{"compound": "Cs2HgCl2F2", "space_group": "I4/mmm", "method": "r²SCAN+rVV10", "volume per atom [Å³ per atom]": 26.8}
{"compound": "Ho2MgO4", "space_group": "Fd-3m", "method": "DFT-HSE06", "volume per atom [Å³ per atom]": 14.1}
{"compound": "HgGa4Sb4Te", "space_group": "Imm2", "method": "r²SCAN+rVV10", "volume per atom [Å³ per atom]": 29.6}
{"compound": "Ba4InO", "space_group": "Cmcm", "method": "rev-vdW-DF2", "volume per atom [Å³ per atom]": 36.4}
{"compound": "stannite Cu2ZnGeS4", "space_group": "I-42m", "method": "DFT-HSE06", "volume per atom [Å³ per atom]": 18.9}
{"compound": "YHf2N3", "space_group": "P-3m1", "method": "r²SCAN+rVV10", "volume per atom [Å³ per atom]": 12.3}
{"compound": "Y2GaGe", "space_group": "P21/m", "method": "DFT-r2SCAN", "volume per atom [Å³ per atom]": 23.2}
{"compound": "MoAl31Bi16Sb16", "space_group": "P1", "method": "HSEsol", "volume per atom [Å³ per atom]": 30.0}